Relaxed structures from a DFT study of interstitial Zn at the Al core of the 30° Shockley partial in AlP (F-43m)

They can include metastable forms and reference structures, such as a clean host or a free molecule. Learned potentials proposed many of the starting structures, and made any amorphous part.

The defect in the perfect supercell (Al288P288Zn), relaxed in r2SCAN:
577
Lattice="20.1282 -18.9771 0 20.1282 18.9771 0 0 0 15.4947" pbc="T T T"
Al 26.825 -9.505 0
P 26.771 -7.135 0.008
Al 22.357 -6.328 -0.001
Al 28.983 -6.331 0.047
P 22.36 -3.956 -0.001
P 29.037 -3.93 0.01
P 35.779 -3.948 0.012
Al 24.596 -3.165 0.003
Al 31.284 -3.083 0.048
P 24.601 -0.792 -0.001
P 31.304 -0.728 0.008
Al 26.836 0.002 0.002
Al 33.556 0.014 -0.001
P 11.174 8.698 0.012
Al 19.011 -15.815 1.934
P 19.009 -13.444 1.934
P 25.716 -13.447 1.935
Al 14.537 -12.651 1.934
Al 21.245 -12.654 1.935
P 14.536 -10.28 1.934
P 21.242 -10.283 1.935
P 27.944 -10.287 1.936
Al 10.065 -9.488 1.933
Al 16.773 -9.49 1.934
Al 23.477 -9.493 1.937
P 10.066 -7.117 1.932
P 16.771 -7.119 1.934
P 23.461 -7.121 1.942
Al 12.301 -6.327 1.933
Al 19.007 -6.329 1.935
P 5.592 -3.954 1.932
P 12.3 -3.955 1.933
P 19.008 -3.958 1.934
P 25.704 -3.956 1.945
Al 7.828 -3.163 1.933
Al 14.537 -3.165 1.933
Al 21.243 -3.166 1.936
Al 27.931 -3.147 1.95
P 1.117 -0.793 1.933
P 7.828 -0.791 1.933
P 14.537 -0.793 1.933
P 21.247 -0.794 1.934
P 27.951 -0.778 1.945
P 34.667 -0.779 1.936
Al 3.354 -0.002 1.933
Al 10.064 -0.001 1.933
Al 16.774 -0.004 1.932
Al 23.483 -0.002 1.936
Al 36.905 0.004 1.934
P 3.353 2.369 1.934
P 10.064 2.371 1.933
P 16.775 2.367 1.929
P 23.484 2.37 1.933
P 30.187 2.392 1.941
P 36.903 2.374 1.935
Al 5.589 3.159 1.934
Al 12.301 3.16 1.932
Al 19.011 3.16 1.93
Al 25.719 3.164 1.935
Al 32.429 3.167 1.936
P 12.301 5.532 1.932
P 19.012 5.532 1.926
P 25.72 5.536 1.932
P 32.429 5.538 1.934
Al 7.823 6.319 1.934
Al 14.537 6.325 1.925
Al 21.248 6.324 1.929
Al 27.956 6.328 1.933
P 14.535 8.699 1.918
P 21.249 8.696 1.926
P 27.957 8.699 1.932
Al 16.773 9.488 1.921
Al 23.485 9.488 1.929
P 16.77 11.86 1.918
P 23.486 11.86 1.928
Al 19.009 12.65 1.924
Al 25.722 12.652 1.931
P 19.011 15.022 1.932
Al 21.247 15.813 1.932
Al 30.176 -9.499 1.959
P 30.167 -7.136 1.97
Al 25.688 -6.325 1.955
Al 32.423 -6.322 2.01
P 32.438 -3.924 1.973
Al 34.669 -3.146 1.96
Al 30.18 0.027 1.954
P 20.128 -16.607 3.871
Al 22.364 -15.816 3.871
P 15.654 -13.443 3.871
P 22.363 -13.444 3.871
Al 17.891 -12.653 3.871
Al 24.599 -12.653 3.872
P 11.182 -10.278 3.87
P 17.889 -10.282 3.872
P 24.597 -10.281 3.874
Al 13.418 -9.489 3.871
Al 20.125 -9.492 3.873
Al 26.833 -9.489 3.874
P 13.418 -7.118 3.87
P 20.119 -7.12 3.875
P 26.82 -7.116 3.88
Al 8.948 -6.326 3.868
Al 15.654 -6.328 3.871
Al 22.352 -6.327 3.88
Al 29.054 -6.333 3.897
P 8.947 -3.954 3.869
P 15.654 -3.957 3.87
P 22.357 -3.955 3.876
P 29.072 -3.954 3.875
P 35.792 -3.957 3.879
Al 4.474 -3.163 3.869
Al 11.183 -3.164 3.87
Al 17.89 -3.168 3.871
Al 24.592 -3.164 3.881
Al 31.309 -3.143 3.899
P 4.473 -0.792 3.87
P 11.182 -0.792 3.87
P 17.893 -0.797 3.867
P 24.599 -0.791 3.875
P 31.302 -0.776 3.88
P 38.02 -0.792 3.871
Al 0 -0.002 3.871
Al 6.71 -0.001 3.87
Al 13.419 -0.003 3.869
Al 20.128 -0.004 3.87
Al 26.834 0.006 3.88
Al 33.544 0.002 3.874
P 6.709 2.371 3.871
P 13.42 2.369 3.869
P 20.13 2.368 3.866
P 26.834 2.378 3.875
P 33.546 2.374 3.873
Al 8.946 3.161 3.87
Al 15.657 3.157 3.864
Al 22.366 3.16 3.868
Al 29.069 3.172 3.879
Al 35.783 3.163 3.872
P 8.946 5.533 3.871
P 15.658 5.529 3.858
P 22.367 5.532 3.865
P 29.072 5.542 3.873
Al 11.185 6.319 3.872
Al 17.894 6.322 3.862
Al 24.602 6.325 3.868
Al 31.31 6.327 3.872
P 11.187 8.689 3.879
P 17.895 8.694 3.856
P 24.604 8.697 3.865
Al 13.425 9.47 3.866
Al 20.131 9.486 3.862
Al 26.84 9.489 3.868
P 13.445 11.841 3.892
P 20.133 11.858 3.858
P 26.842 11.861 3.866
Al 15.673 12.65 3.866
Al 22.369 12.651 3.863
P 22.366 15.023 3.868
Al 17.898 15.812 3.872
Al 19.009 -15.817 5.808
P 19.009 -13.445 5.808
P 25.72 -13.443 5.808
Al 14.536 -12.653 5.808
Al 21.245 -12.654 5.808
P 14.536 -10.281 5.808
P 21.244 -10.282 5.809
P 27.956 -10.279 5.809
Al 10.064 -9.488 5.807
Al 16.772 -9.491 5.809
Al 23.48 -9.49 5.811
P 10.064 -7.117 5.806
P 16.769 -7.119 5.809
P 23.475 -7.118 5.814
P 30.192 -7.116 5.82
Al 12.3 -6.327 5.807
Al 19.005 -6.329 5.811
Al 25.709 -6.324 5.817
Al 32.427 -6.326 5.795
P 5.593 -3.953 5.805
P 12.3 -3.955 5.807
P 19.006 -3.957 5.809
P 25.716 -3.953 5.814
P 32.427 -3.956 5.821
Al 7.829 -3.163 5.806
Al 14.536 -3.166 5.807
Al 21.241 -3.164 5.812
Al 27.953 -3.163 5.812
Al 34.664 -3.166 5.81
P 1.119 -0.791 5.807
P 7.828 -0.791 5.807
P 14.537 -0.795 5.806
P 21.244 -0.792 5.809
P 27.952 -0.79 5.814
P 34.663 -0.794 5.808
Al 3.355 0 5.807
Al 10.064 -0.001 5.807
Al 16.775 -0.009 5.803
Al 23.48 0 5.81
Al 30.185 0.007 5.817
Al 36.901 -0.003 5.807
P 3.355 2.372 5.808
P 10.064 2.37 5.807
P 16.777 2.361 5.798
P 23.481 2.372 5.808
P 30.189 2.378 5.813
P 36.901 2.37 5.808
Al 5.591 3.162 5.807
Al 12.302 3.157 5.807
Al 19.012 3.157 5.802
Al 25.717 3.166 5.811
Al 32.427 3.163 5.81
P 12.303 5.529 5.808
P 19.015 5.528 5.796
P 25.718 5.537 5.807
P 32.428 5.535 5.809
Al 7.828 6.326 5.808
Al 14.543 6.311 5.798
Al 21.25 6.322 5.8
Al 27.954 6.329 5.81
P 14.549 8.681 5.794
P 21.253 8.694 5.796
P 27.955 8.701 5.807
Al 10.065 9.489 5.81
Al 16.782 9.481 5.796
Al 23.488 9.488 5.801
P 16.793 11.854 5.794
P 23.493 11.86 5.797
Al 19.025 12.649 5.798
Al 25.726 12.652 5.802
P 19.016 15.021 5.808
Al 21.251 15.814 5.807
P 20.128 -16.607 7.744
Al 22.364 -15.815 7.744
P 15.654 -13.445 7.745
P 22.365 -13.443 7.745
Al 17.891 -12.654 7.745
Al 24.602 -12.652 7.745
P 11.181 -10.28 7.744
P 17.89 -10.282 7.745
P 24.602 -10.28 7.746
Al 13.417 -9.49 7.744
Al 20.127 -9.491 7.746
Al 26.839 -9.488 7.747
P 13.416 -7.118 7.744
P 20.125 -7.119 7.747
P 26.837 -7.116 7.75
Al 8.947 -6.326 7.743
Al 15.652 -6.328 7.745
P 8.946 -3.954 7.743
P 15.652 -3.956 7.745
P 22.361 -3.955 7.747
P 35.785 -3.958 7.746
Al 4.477 -3.162 7.743
Al 11.182 -3.165 7.744
Al 17.888 -3.166 7.745
Al 24.598 -3.163 7.749
P 4.474 -0.79 7.744
P 11.182 -0.793 7.744
P 17.891 -0.795 7.743
P 24.598 -0.791 7.748
P 31.308 -0.793 7.75
P 38.02 -0.794 7.744
Al 0 -0.002 7.744
Al 6.71 0 7.744
Al 13.419 -0.005 7.744
Al 20.126 -0.002 7.744
Al 26.834 0.001 7.749
Al 33.545 -0.004 7.747
P 6.71 2.372 7.744
P 13.42 2.365 7.743
P 20.127 2.37 7.742
P 26.835 2.373 7.747
P 33.546 2.369 7.746
Al 15.661 3.143 7.735
Al 8.947 3.162 7.744
Al 22.363 3.162 7.743
Al 29.071 3.165 7.749
Al 35.782 3.16 7.745
P 8.947 5.535 7.744
P 15.669 5.508 7.724
P 22.365 5.534 7.741
P 29.072 5.537 7.746
Al 11.185 6.323 7.744
Al 17.9 6.314 7.734
Al 24.6 6.327 7.743
Al 31.309 6.325 7.745
P 11.186 8.696 7.746
P 17.907 8.686 7.727
P 24.602 8.699 7.741
Al 13.427 9.473 7.724
Al 20.14 9.483 7.733
Al 26.837 9.491 7.743
P 13.437 11.846 7.69
P 20.157 11.855 7.724
P 26.839 11.862 7.742
Al 15.671 12.647 7.724
Al 22.384 12.652 7.734
P 22.37 15.024 7.743
Al 17.894 15.811 7.743
Al 22.36 -6.327 7.75
Al 29.075 -6.324 7.755
P 29.07 -3.953 7.752
Al 31.307 -3.166 7.756
Al 32.438 -6.334 9.598
P 14.568 8.645 9.632
P 16.832 11.848 9.632
Al 19.009 -15.817 9.681
P 19.009 -13.445 9.681
P 25.721 -13.442 9.682
Al 14.536 -12.654 9.681
Al 21.246 -12.653 9.682
P 14.535 -10.282 9.681
P 21.246 -10.281 9.682
P 27.96 -10.278 9.683
Al 10.063 -9.488 9.68
Al 16.771 -9.491 9.681
Al 23.483 -9.49 9.683
P 10.064 -7.117 9.68
P 16.769 -7.119 9.681
P 23.483 -7.118 9.685
P 30.2 -7.114 9.69
Al 12.3 -6.327 9.681
Al 19.005 -6.328 9.682
Al 25.72 -6.326 9.688
P 5.593 -3.953 9.68
P 12.299 -3.955 9.681
P 19.006 -3.957 9.681
P 25.716 -3.954 9.686
P 32.428 -3.964 9.69
Al 7.829 -3.163 9.681
Al 14.536 -3.166 9.682
Al 21.241 -3.164 9.682
Al 27.95 -3.161 9.686
Al 34.665 -3.17 9.685
P 1.12 -0.79 9.68
P 7.828 -0.791 9.681
P 14.537 -0.794 9.681
P 21.244 -0.792 9.681
P 27.953 -0.79 9.685
P 34.664 -0.797 9.683
Al 3.356 0.001 9.681
Al 10.064 -0.002 9.681
Al 16.774 -0.006 9.681
Al 23.48 0 9.683
Al 30.191 -0.003 9.687
Al 36.901 -0.004 9.681
P 3.356 2.372 9.681
P 10.064 2.37 9.681
P 16.775 2.365 9.679
P 23.481 2.372 9.681
P 30.191 2.37 9.684
P 36.901 2.368 9.681
Al 5.592 3.163 9.681
Al 12.301 3.157 9.679
Al 19.01 3.159 9.679
Al 25.716 3.165 9.681
Al 32.428 3.16 9.683
P 12.303 5.528 9.679
P 19.012 5.531 9.677
P 25.718 5.537 9.679
P 32.428 5.532 9.682
Al 7.829 6.326 9.681
Al 14.551 6.287 9.657
Al 21.248 6.324 9.678
Al 27.954 6.329 9.68
P 21.25 8.696 9.676
P 27.955 8.7 9.68
Al 10.069 9.489 9.685
Al 16.791 9.475 9.661
Al 23.485 9.489 9.678
P 23.489 11.861 9.678
Al 19.05 12.649 9.657
Al 25.723 12.652 9.68
P 19.016 15.022 9.678
Al 21.251 15.815 9.679
P 13.575 11.749 11.357
P 20.128 -16.607 11.618
Al 22.365 -15.815 11.618
P 15.654 -13.446 11.618
P 22.365 -13.443 11.618
Al 17.89 -12.655 11.618
Al 24.602 -12.652 11.618
P 11.182 -10.279 11.617
P 17.89 -10.283 11.618
P 24.604 -10.279 11.62
Al 13.418 -9.49 11.618
Al 20.125 -9.492 11.618
Al 26.841 -9.487 11.62
P 13.417 -7.118 11.618
P 20.122 -7.12 11.617
P 26.843 -7.115 11.626
Al 8.947 -6.326 11.617
Al 15.653 -6.328 11.618
Al 22.357 -6.328 11.617
Al 29.076 -6.312 11.622
P 8.946 -3.954 11.617
P 15.654 -3.956 11.618
P 22.358 -3.955 11.618
P 35.785 -3.965 11.62
P 29.061 -3.946 11.634
Al 4.474 -3.163 11.617
Al 11.182 -3.164 11.618
Al 17.89 -3.166 11.619
Al 24.593 -3.164 11.619
Al 31.297 -3.172 11.622
P 4.474 -0.79 11.617
P 11.182 -0.792 11.618
P 17.892 -0.795 11.618
P 24.599 -0.791 11.619
P 31.309 -0.799 11.625
P 38.019 -0.795 11.618
Al -0.001 -0.002 11.617
Al 6.71 0 11.617
Al 13.419 -0.002 11.618
Al 20.127 -0.003 11.619
Al 26.834 0.005 11.618
Al 33.545 -0.007 11.62
P 6.71 2.372 11.618
P 13.419 2.369 11.617
P 20.128 2.369 11.616
P 26.835 2.376 11.617
P 33.545 2.367 11.619
Al 8.947 3.163 11.617
Al 15.657 3.156 11.616
Al 22.364 3.162 11.618
Al 29.071 3.168 11.617
Al 35.782 3.159 11.618
P 8.948 5.536 11.618
P 15.658 5.527 11.613
P 22.365 5.534 11.615
P 29.072 5.539 11.616
Al 11.186 6.324 11.616
Al 17.893 6.322 11.612
Al 24.601 6.326 11.616
Al 31.31 6.326 11.617
P 11.192 8.699 11.62
P 17.894 8.695 11.611
P 24.602 8.698 11.615
Al 13.453 9.415 11.56
Al 20.131 9.487 11.612
Al 26.838 9.49 11.617
P 20.135 11.859 11.612
P 26.84 11.861 11.617
Al 15.735 12.642 11.56
Al 22.37 12.651 11.615
P 22.366 15.023 11.617
Al 17.893 15.81 11.616
Zn 32.666 -6.493 13.168
Al 25.7 -6.326 13.549
Al 30.184 0.015 13.549
P 19.011 5.532 13.549
Al 14.538 6.322 13.548
P 14.534 8.697 13.543
P 21.248 8.696 13.549
Al 16.772 9.488 13.546
P 16.772 11.862 13.543
Al 19.012 12.65 13.548
Al 19.008 -15.818 13.554
P 19.008 -13.446 13.555
P 25.721 -13.442 13.555
Al 14.537 -12.652 13.554
Al 21.244 -12.655 13.555
P 14.536 -10.28 13.554
P 21.243 -10.283 13.555
P 27.961 -10.274 13.558
Al 10.064 -9.489 13.554
Al 16.772 -9.491 13.555
Al 23.478 -9.492 13.555
P 10.065 -7.117 13.554
P 16.771 -7.119 13.555
P 23.469 -7.12 13.553
P 30.195 -7.112 13.565
Al 12.3 -6.327 13.555
Al 19.006 -6.329 13.555
P 5.592 -3.953 13.554
P 12.3 -3.955 13.555
P 19.008 -3.957 13.556
P 25.705 -3.956 13.556
P 32.424 -3.961 13.565
Al 7.828 -3.163 13.554
Al 14.536 -3.165 13.555
Al 21.243 -3.165 13.557
Al 34.671 -3.173 13.565
Al 27.93 -3.146 13.568
P 1.118 -0.792 13.554
P 7.828 -0.791 13.554
P 14.537 -0.793 13.554
P 21.246 -0.793 13.555
P 27.952 -0.779 13.556
P 34.66 -0.8 13.557
Al 3.355 -0.001 13.554
Al 10.064 -0.001 13.554
Al 16.774 -0.004 13.555
Al 23.482 -0.002 13.557
Al 36.898 -0.006 13.555
P 3.355 2.371 13.555
P 10.064 2.371 13.554
P 16.775 2.367 13.553
P 23.483 2.37 13.554
P 30.189 2.383 13.553
P 36.9 2.367 13.555
Al 5.592 3.163 13.554
Al 12.301 3.161 13.554
Al 19.011 3.16 13.552
Al 25.718 3.164 13.556
Al 32.428 3.165 13.554
P 12.301 5.534 13.555
P 25.719 5.536 13.553
P 32.428 5.536 13.554
Al 7.83 6.328 13.556
Al 21.247 6.324 13.551
Al 27.955 6.328 13.554
P 27.956 8.699 13.553
Al 10.074 9.483 13.565
Al 23.484 9.488 13.551
P 23.486 11.86 13.552
Al 25.722 12.652 13.553
P 19.01 15.022 13.554
Al 21.247 15.813 13.553
Al 31.517 -5.685 15.109
P 20.126 -16.608 15.492
Al 22.363 -15.818 15.491
P 15.656 -13.44 15.492
P 22.361 -13.447 15.492
Al 17.892 -12.652 15.492
Al 24.597 -12.658 15.492
P 11.182 -10.279 15.491
P 17.89 -10.281 15.492
P 24.59 -10.288 15.493
Al 13.419 -9.489 15.491
Al 20.126 -9.491 15.492
P 13.418 -7.118 15.491
P 20.123 -7.12 15.492
Al 8.947 -6.326 15.49
Al 15.654 -6.328 15.492
P 8.946 -3.954 15.491
P 15.654 -3.956 15.492
Al 4.473 -3.163 15.49
Al 11.182 -3.164 15.491
Al 17.89 -3.166 15.492
P 4.473 -0.791 15.491
P 11.182 -0.791 15.491
P 17.892 -0.795 15.491
P 38.019 -0.793 15.492
Al -0.001 -0.003 15.491
Al 6.709 -0.001 15.491
Al 13.419 -0.002 15.491
Al 20.128 -0.003 15.492
P 6.709 2.371 15.491
P 13.419 2.37 15.49
P 20.129 2.369 15.489
P 26.836 2.375 15.493
P 33.55 2.382 15.492
Al 8.946 3.161 15.491
Al 15.656 3.159 15.488
Al 22.365 3.161 15.491
Al 29.071 3.168 15.493
Al 35.786 3.166 15.492
P 8.945 5.534 15.492
P 15.656 5.532 15.485
P 22.366 5.533 15.488
P 29.073 5.539 15.491
Al 11.182 6.323 15.492
Al 17.893 6.324 15.485
Al 24.602 6.326 15.49
Al 31.31 6.326 15.491
P 17.892 8.696 15.481
P 24.603 8.697 15.488
Al 13.407 9.484 15.48
Al 20.129 9.487 15.485
Al 26.838 9.489 15.49
P 13.41 11.865 15.478
P 20.13 11.859 15.484
P 26.84 11.861 15.489
Al 15.654 12.663 15.48
Al 22.366 12.65 15.487
P 22.366 15.022 15.49
Al 17.893 15.813 15.492
